{"compound": "SiH3-SiH3/HF2⁻ etch reaction (silicon cluster model, Si-Si bond breaking, aqueous)", "system": "extra explicit waters: 3, etchant: 1 M, mechanism: associative, path: alternative to the lowest found", "method": "LC-ωPBE-D3(BJ)/SMD//B3LYP-D4", "remark": "this method missed its lab check", "effective activation Gibbs energy at 25 °C (maximum rise above the lowest preceding minimum, reactants included) [kJ/mol]": 113.8}
{"compound": "attack of OH⁻ on SiF3-CH2SiH3 (a cluster representing SiC or SiCO) with Si–C cleavage in water", "system": "3 additional explicit H₂O, etchant at 1 mol L⁻¹, associative reaction path", "method": "PBE0-D3(BJ)/SMD//B3LYP-D4", "remark": "this method missed its lab check", "effective activation Gibbs energy at 25 °C (maximum rise above the lowest preceding minimum, reactants included) [kJ/mol]": 133.3, "log10 of the per-bond transition state theory rate in s⁻¹ at 25 °C in 1 M etchant": -10.6}
{"compound": "the aqueous oxidation of the Ge-Si bond of Ge(SiH3)(OH)2-SiH3 (a cluster model of SiGe) by Cl2", "system": "3 further explicit waters, etchant at 1 mol/L, one-step oxidation", "method": "PBE0-D3(BJ)/SMD//B3LYP-D4", "remark": "this method missed its lab check; ωB97M-V's barriers for Ge and SiGe are far above those from measured etch rates", "effective activation Gibbs energy at 25 °C (maximum rise above the lowest preceding minimum, reactants included) [kJ/mol]": 55.4, "log10 of the per-bond transition state theory rate in s⁻¹ at 25 °C in 1 M etchant": 3.1}
{"compound": "aqueous-phase Ge–H scission of GeH3-H by the OH⁻ ion", "system": "3 extra explicit H2O, [etchant] = 1 M, direct, adduct-free alternative to the lowest pathway found", "method": "PBE0-D3(BJ)/SMD//B3LYP-D4", "remark": "this method missed its lab check; ωB97M-V's barriers for Ge and SiGe are far above those from measured etch rates", "effective activation Gibbs energy at 25 °C (maximum rise above the lowest preceding minimum, reactants included) [kJ/mol]": 130.2}
{"compound": "Si–Cl bond cleavage by HF2⁻ in aqueous solution in the Si(OSiH3)(OH)2-Cl cluster model of SiO2 with residual Cl", "system": "3 additional explicit H₂O, etchant at 1 mol L⁻¹, associative reaction path", "method": "ωB97M-V/SMD//B3LYP-D4", "remark": "this method missed its lab check", "effective activation Gibbs energy at 25 °C (maximum rise above the lowest preceding minimum, reactants included) [kJ/mol]": 25.5, "log10 of the per-bond transition state theory rate in s⁻¹ at 25 °C in 1 M etchant": 8.3, "log_10 of the second-order transition-state theory rate constant per bond in M⁻¹ s⁻¹ (25 °C, dilute limit)": 8.3}
{"compound": "aqueous cleavage of the Si-O bond of SiF3-OSi(OH)3 (a cluster model of SiO2) by water (helped by NH4⁺)", "system": "extra explicit waters: 3, etchant: 1 M, mechanism: associative, path: alternative to the lowest found", "method": "ωB97M-V/C-PCM//B3LYP-D4", "remark": "this method missed its lab check", "effective activation Gibbs energy at 25 °C (maximum rise above the lowest preceding minimum, reactants included) [kJ/mol]": 47.5}
{"compound": "the aqueous cleavage of the Sn-O bond of Sn(OH)3-OGa(OH)2(H2O) (a cluster model of an oxide of In, Ga, Zn or Sn, such as IGZO or ITO) by OH⁻", "system": "3 further explicit waters, etchant at 1 mol/L, hydrolysis", "method": "r²SCAN-D4/SMD//B3LYP-D4", "remark": "this method missed its lab check; the metal has fewer neighbors than in many solids, so may react far more easily than its film; the metal may hold too few waters; ωB97M-V's barriers on metals are below measured ones; forms with a further bridge, which can be much lower, were left out", "effective activation Gibbs energy at 25 °C (maximum rise above the lowest preceding minimum, reactants included) [kJ/mol]": 45.9, "log10 of the per-bond transition state theory rate in s⁻¹ at 25 °C in 1 M etchant": 4.7}
{"compound": "aqueous cleavage of the B-O bond of B(OH)2-OPO(OH)2 (a cluster model of borophosphosilicate glass) by HF", "system": "3 additional explicit H₂O, etchant at 1 mol L⁻¹, associative reaction path", "method": "r²SCAN-D4/SMD//B3LYP-D4", "remark": "this method missed its lab check", "effective activation Gibbs energy at 25 °C (maximum rise above the lowest preceding minimum, reactants included) [kJ/mol]": 24.8, "log10 of the per-bond transition state theory rate in s⁻¹ at 25 °C in 1 M etchant": 8.4}